Computed values

formula, space group, method, spectral width of the hyperbolic regime [eV], avg. Im ε_inter for λ from 800 to 2500 nm
Sc-Mg-Ir compound ScMgIr, P-62m, DFT (r2SCAN), 0.00, 42
Ag6Al5, P1, DFT (r2SCAN), 0.00, 69
Ba-Pd-Zn-In compound BaPdZnIn2, P4/nmm, DFT (r2SCAN), 0.00, 40
ZrNiZn4, Pmma, DFT (r2SCAN), 0.00, 34
La2PtAg3, Pmm2, DFT (r2SCAN), 0.00, 36
Ag-Zn-Ga compound Ag3ZnGa3, P63/m, DFT (r2SCAN), 0.00, 83
Ca-Mg compound Ca2Mg, Cmcm, DFT (r2SCAN), 0.00, 26
barium silver gold nitride (Ba8AgAu2N), Cmmm, DFT (r2SCAN), 0.00, 25
Sc-Ru-Ag compound Sc3RuAg2, P4/mmm, DFT (r2SCAN), 0.00, 20
Ba3Pd4Si4, Immm, DFT (r2SCAN), 0.00, 30
Li-Mg-Zn compound LiMg3Zn, Cmcm, DFT (r2SCAN), 0.00, 35
La-Mg compound LaMg7, P-6m2, DFT (r2SCAN), 0.00, 60
Ca-Cu-In compound CaCu9In2, R-3m, DFT (r2SCAN), 0.00, 62
Ca-Y-Pt compound Ca2YPt2, P4/mbm, DFT (r2SCAN), 0.00, 28
Ca-Cu-Ga compound CaCu3Ga4, P4/mmm, DFT (r2SCAN), 0.00, 41
Th-Ni-Al compound ThNiAl, P-62m, DFT (r2SCAN), 0.00, 44
Sc3Mg3Pt2, P-62m, DFT (r2SCAN), 0.00, 46
Y-Sc-Pt compound YSc5Pt6, Cmmm, DFT (r2SCAN), 0.00, 10
Y5Cu2Bi, I4/mcm, DFT (r2SCAN), 0.00, 36
yttrium palladium antimonide (YPd2Sb2), P4/nmm, DFT (r2SCAN), 0.00, 31
LaPd2In3, P6/mmm, DFT (r2SCAN), 0.00, 14
Ru-Rh-Al compound Ru2RhAl3, P4/mmm, DFT (r2SCAN), 0.00, 14
Mg-Ir-Cu-In compound Mg3Ir2CuIn3, P-62m, DFT (r2SCAN), 0.00, 50
La-Y-Al compound LaYAl6, R3m, DFT (r2SCAN), 0.00, 39